{"formula": "CaCu2Te2", "sg": "R-3m", "xc": "optB86b-vdW", "formation energy [eV per atom]": -0.6}
{"formula": "BaSc8Sn2Te8", "sg": "P2/m, no. 10", "xc": "r2SCAN", "shear modulus [GPa]": 28, "Young's modulus [GPa]": 69}
{"formula": "L12 Ni3Ge (111) surface", "case": "slab: large", "xc": "RPBE", "adsorption energy of H by RPBE [eV]": -0.78, "adsorption energy of Cl by RPBE [eV]": -1.18, "adsorption energy of H less that of Cl by RPBE [eV]": 0.39}
{"formula": "CuHgSiPS2 (101) surface", "sg": "P21, no. 4", "xc": "r2SCAN", "surface energy [J/m²]": 0.3}
{"formula": "BaSrPd4Si4", "sg": "P4/mmm", "xc": "r2SCAN", "magnetic moment [μB per atom]": 0.0}
{"formula": "GeIr4Te7", "sg": "R3, no. 146", "xc": "r2SCAN", "shear modulus [GPa]": 73, "Young's modulus [GPa]": 184}
{"formula": "LiBa2Th2ONF8", "sg": "I-4m2, no. 119", "xc": "r2SCAN+rVV10", "calculated band gap [eV]": 3.9}
{"formula": "Co3B", "sg": "I4/mcm", "case": "(001) surface", "xc": "r2SCAN", "surface energy [J/m²]": 2.1}
{"formula": "defect pyrochlore PbTcO3", "xc": "r2SCAN", "formation energy [eV per atom]": -1.5}
{"formula": "LiYGaPN4", "sg": "I-4", "xc": "an estimate of Ce³⁺'s light (r2SCAN+U ΔSCF and a learned potential's force constants, scaled to measurement)", "estimated energy of Ce³⁺'s 5d-4f emission [eV]": 2.68}
{"formula": "Sr5LaV2O7N3", "sg": "P-1", "xc": "HSE06", "calculated least direct gap [eV]": 3.56}
{"formula": "BaMg16Zn15Te32", "sg": "F222, no. 22", "case": "pair: Mg Zn", "xc": "a learned potential", "cost of the cheapest exchange of two atoms by a learned potential, in cells that it relaxed and DFT didn't [eV]": -0.08, "height of the lowest other order in the smallest cells, or in any if it lies clearly below the crystal, by a learned potential, in cells that it relaxed and DFT didn't [meV per atom]": -3}